## ZrZnGa2 (P4/mmm), neutral Zn vacancy, 32-atom cell, from the pure elements
r²SCAN results
remark: doubtful
E_f: 0.69 eV

## YSO (Cmce), neutral Y vacancy, 36-atom cell, from the pure elements
LDA results
remark: doubtful: it includes the strain energy of another functional's geometry
E_f: 9.70 eV